Sr2GeO4 in Pna21, interstitial Na; r2SCAN, against HSE06's band edges; defect's donor level, below the conduction-band bottom: 0.79 eV; defect's acceptor level, above the valence-band top: 4.68 eV; defect's deepest level, from the nearer band edge: 0.79 eV
MgBeTe$_2$ in I-42d, #122, Li$_{i}$ center; a hydrogen-like model (on r2SCAN+rVV10's band mass) (remark: a hydrogen-like estimate); defect's donor level, below the conduction-band bottom: 0.08 eV; defect's deepest level, from the nearer band edge: 0.08 eV
Zn$_3$TeS$_2$ in Cc, #9, Fe$_{Zn}$ center; r2SCAN, against HSE06's band edges; defect's donor level, below the conduction-band bottom: 2.04 eV; defect's acceptor level, above the valence-band top: 2.14 eV; defect's deepest level, from the nearer band edge: 0.53 eV
PdSiSe3 in C2/m, interstitial Na; a hydrogen-like model (on r2SCAN+rVV10's band mass) (remark: a hydrogen-like estimate); defect's donor level, below the conduction-band bottom: 0.08 eV; defect's deepest level, from the nearer band edge: 0.08 eV
MgZnSn$_2$As$_4$ in I-4, #82, Li$_{i}$ center; a hydrogen-like model (on r2SCAN+rVV10's band mass) (remark: a hydrogen-like estimate); defect's donor level, below the conduction-band bottom: 0.01 eV; defect's deepest level, from the nearer band edge: 0.01 eV
cubic BN, Ni$_{B}$ center; r2SCAN, against HSE06's band edges; defect's donor level, below the conduction-band bottom: 4.98 eV; defect's acceptor level, above the valence-band top: 3.15 eV; defect's deepest level, from the nearer band edge: 2.65 eV; peak of the defect's emission: 2.68 eV; defect's classical barrier to capture: 3.82 eV
Sn3O4 in P21/c, Ta on Sn's site; a hydrogen-like model (on r2SCAN+rVV10's band mass) (remark: a hydrogen-like estimate); defect's donor level, below the conduction-band bottom: 0.06 eV; defect's deepest level, from the nearer band edge: 0.06 eV
Cd2GeAs4 in Pnma, interstitial Cl; r2SCAN, against HSE06's band edges; defect's donor level, below the conduction-band bottom: 0.31 eV; defect's acceptor level, above the valence-band top: 0.35 eV; defect's deepest level, from the nearer band edge: 0.31 eV
Cu$_2$CdGeTe$_2$S$_2$ in C2, #5, H$_{i}$ center; r2SCAN, against HSE06's band edges; defect's donor level, below the conduction-band bottom: 0.29 eV; defect's deepest level, from the nearer band edge: 0.29 eV; defect's acceptor level, above the valence-band top: 0.76 eV; formation energy of interstitial H⁺ at the valence-band top: 1.04 eV
Ag3InGa2Se6 in I-4, interstitial Cl; r2SCAN+rVV10, against HSE06's band edges; defect's donor level, below the conduction-band bottom: 0.64 eV; defect's acceptor level, above the valence-band top: 0.63 eV; defect's deepest level, from the nearer band edge: 0.63 eV
Ag$_3$Cu$_3$P$_2$S$_8$ in P1, #1, W$_{Ag}$ center; r2SCAN, against HSE06's band edges; defect's donor level, below the conduction-band bottom: 1.30 eV; defect's acceptor level, above the valence-band top: 1.03 eV; defect's deepest level, from the nearer band edge: 1.03 eV
Mg$_2$GaSbN$_4$ in Pmn2$_1$, #31, Mn$_{Mg}$ center; r2SCAN, against HSE06's band edges; defect's donor level, below the conduction-band bottom: 1.23 eV; defect's deepest level, from the nearer band edge: 1.23 eV
Mg$_2$ZnO$_3$ in P-3m1, #164, V$_{O}$ center; r2SCAN, against HSE06's band edges; defect's donor level, below the conduction-band bottom: 2.00 eV; defect's deepest level, from the nearer band edge: 2.29 eV
GaTaO$_4$ in Pnc2, #30, Ag$_{Ga}$ center; r2SCAN, against HSE06's band edges; defect's donor level, below the conduction-band bottom: 3.81 eV; defect's acceptor level, above the valence-band top: 1.99 eV; defect's deepest level, from the nearer band edge: 2.38 eV
Al$_2$SnO$_5$ in Cmcm, #63, C$_{i}$ center; r2SCAN, against HSE06's band edges; defect's donor level, below the conduction-band bottom: 1.20 eV; defect's acceptor level, above the valence-band top: 4.00 eV; defect's deepest level, from the nearer band edge: 2.46 eV
Al$_2$GeTe in I-42d, #122, Ni$_{Al}$ center; r2SCAN, against HSE06's band edges; defect's donor level, below the conduction-band bottom: 1.45 eV; defect's acceptor level, above the valence-band top: 0.72 eV; defect's deepest level, from the nearer band edge: 0.72 eV
SrMg2O3 in Immm, interstitial Co; r2SCAN, against HSE06's band edges; defect's donor level, below the conduction-band bottom: 1.63 eV; defect's deepest level, from the nearer band edge: 1.63 eV; defect's acceptor level, above the valence-band top: 4.73 eV
α-Ge$_3$N$_4$, Cu$_{Ge}$ center; r2SCAN, against HSE06's band edges; defect's donor level, below the conduction-band bottom: 3.23 eV; defect's acceptor level, above the valence-band top: 1.38 eV; defect's deepest level, from the nearer band edge: 1.45 eV
ordered In$_{1.5}$Ga$_{0.5}$O$_3$ in R-3, #148, Na$_{i}$ center; a hydrogen-like model (on r2SCAN's band mass) (remark: a hydrogen-like estimate); defect's donor level, below the conduction-band bottom: 0.02 eV; defect's deepest level, from the nearer band edge: 0.02 eV
SrAl$_4$O$_7$ in C2/c, #15, Ni$_{Al}$ center; r2SCAN, against HSE06's band edges; defect's donor level, below the conduction-band bottom: 4.82 eV; defect's acceptor level, above the valence-band top: 2.58 eV; defect's deepest level, from the nearer band edge: 2.58 eV
Y$_3$Si$_6$N$_{11}$ in P4bm, #100, Ni$_{i}$ center; r2SCAN, against HSE06's band edges; defect's donor level, below the conduction-band bottom: 1.22 eV; defect's acceptor level, above the valence-band top: 3.95 eV; defect's deepest level, from the nearer band edge: 1.23 eV
Ag2CdSiS4 in Pmn21, interstitial Al; a hydrogen-like model (on r2SCAN's band mass) (remark: a hydrogen-like estimate); defect's donor level, below the conduction-band bottom: 0.04 eV
MgZrO$_3$ in R3c, #161, C$_{i}$ center; r2SCAN, against HSE06's band edges; defect's donor level, below the conduction-band bottom: 2.29 eV; defect's acceptor level, above the valence-band top: 4.17 eV; defect's deepest level, from the nearer band edge: 3.16 eV
Sc3IrO6 in R-3, interstitial Cu; r2SCAN, against HSE06's band edges; defect's donor level, below the conduction-band bottom: 2.23 eV; defect's acceptor level, above the valence-band top: 1.64 eV; defect's deepest level, from the nearer band edge: 1.64 eV
Sb$_2$Se$_2$S in R-3m, #166, Cl$_{Se}$ center; a hydrogen-like model (on r2SCAN+rVV10's band mass) (remark: a hydrogen-like estimate); defect's donor level, below the conduction-band bottom: 0.00 eV; defect's deepest level, from the nearer band edge: 0.00 eV
stannite Cu2ZnSiTe4 in I-42m, interstitial Cl; r2SCAN+rVV10, against HSE06's band edges; defect's donor level, below the conduction-band bottom: 0.83 eV; defect's acceptor level, above the valence-band top: 0.43 eV; defect's deepest level, from the nearer band edge: 0.43 eV
zircon-type ScVO4 in I41/amd, Mg on Sc's site; r2SCAN, against HSE06's band edges; defect's donor level, below the conduction-band bottom: 3.26 eV; defect's acceptor level, above the valence-band top: 0.90 eV; defect's deepest level, from the nearer band edge: 0.90 eV; peak of the defect's emission: 2.80 eV; defect's classical barrier to capture: 2.95 eV
Al$_7$BN$_8$ in Cm, #8, O$_{i}$ center; r2SCAN, against HSE06's band edges; defect's donor level, below the conduction-band bottom: 3.16 eV; defect's acceptor level, above the valence-band top: 3.03 eV; defect's deepest level, from the nearer band edge: 2.05 eV
Li$_2$TaNbO$_6$ in R3, #146, Tc$_{Ta}$ center; r2SCAN, against HSE06's band edges; defect's donor level, below the conduction-band bottom: 2.50 eV; defect's acceptor level, above the valence-band top: 2.79 eV; defect's deepest level, from the nearer band edge: 2.50 eV; peak of the defect's emission: 1.72 eV; defect's classical barrier to capture: 0.83 eV
ZnCN$_2$ in I-42d, #122, Cu$_{i}$ center; r2SCAN, against HSE06's band edges; defect's donor level, below the conduction-band bottom: 1.51 eV; defect's acceptor level, above the valence-band top: 3.39 eV; defect's deepest level, from the nearer band edge: 1.51 eV
Ca$_5$Zr$_3$F$_{22}$ in P2$_1$2$_1$2, #18, Mg$_{i}$ center; r2SCAN, against HSE06's band edges; defect's donor level, below the conduction-band bottom: 0.21 eV; defect's deepest level, from the nearer band edge: 1.02 eV
Ca$_4$Bi$_6$O$_{13}$ in Amm2, #38, Ni$_{i}$ center; r2SCAN, against HSE06's band edges; defect's donor level, below the conduction-band bottom: 0.90 eV; defect's acceptor level, above the valence-band top: 2.61 eV; defect's deepest level, from the nearer band edge: 1.21 eV